First-principles data

compound & theory & remark & thermodynamic threshold energy at 0 K [eV] \\
\hline
gas-phase dissociative ionization e⁻ + GaMe2(iPr) → GaMe2 + iPr⁺ + 2 e⁻ & CCSD(T)//ωB97X-D3(BJ) & not checked against measurements & 10.33 \\
gas-phase EI fragmentation TaCl$_3$(NH$_2$) + e⁻ → [TaCl$_2$(NH$_2$)]⁺ + Cl + 2e⁻ & ωB97M-V//ωB97X-D3(BJ) & not checked against measurements & 11.41 \\
gas-phase dissociative ionization e⁻ + RuCpMe(CO) → RuCp(CO)⁺ + CH3 + 2 e⁻ & ωB97M-V//ωB97X-D3(BJ) & not checked against measurements & 8.88 \\
reaction WBr$_2$(g) + e⁻ → WBr(g) + Br⁻(g) & B2GP-PLYP-D3(BJ)//ωB97X-D3(BJ) & not checked against measurements & 0.77 \\
electron-impact fragmentation of WCl$_2$(NH$_2$) gas into the cation WCl(NH$_2$)⁺ and the atomic anion Cl⁻ & ωB97M-V//ωB97X-D3(BJ) & not checked against measurements & 8.34 \\
the gas-phase dissociative ionization e⁻ + MgCp2 → MgCp + Cp⁺ + 2 e⁻ & PBE0-D3(BJ)//ωB97X-D3(BJ) & not checked against measurements & 11.57 \\
gas-phase dissociative electron attachment e⁻ + Ti(iPr)(OMe)3 → Ti(iPr)(OMe)2 + OCH3⁻ & ωB97M-V//ωB97X-D3(BJ) & not checked against measurements & 2.84 \\
gas-phase dissociative ionization e⁻ + SiCl3(OtBu) → SiCl3 + OtBu⁺ (rearranged) + 2 e⁻ & ωB97M-V//ωB97X-D3(BJ) & not checked against measurements & 10.97 \\